| Formula | Symmetry | Case | Functional | Remark | Result |
|---|---|---|---|---|---|
| In3Ca7O2 | #65 | neutral point defect V(In) (next to 10 Ca and 2 In), 24-atom host supercell | r2SCAN | - | mean outward shift of the defect site's first shell of neighbours 0.027 Å; largest shift of a host atom 0.108 Å |
| SnGe6Si | Amm2 | neutral Ge-on-Sn antisite, 32-atom cell, from the pure elements | LAK | - | defect formation energy -0.29 eV |
| wolframite-type TaGaO4 | - | point defect La(Ta), 1 out of 8 | HSE06 | - | lattice constant a 4.649 Å; lattice constant b 5.603 Å; lattice constant c 5.023 Å; mean distance from the doped site to its 6 nearest neighbours 2.352 Å; change in volume per atom 2.922 % |
| Mn2BaPAs | #107 | - | PBEsol | without LO-TO splitting | top optical phonon 382 cm-1 |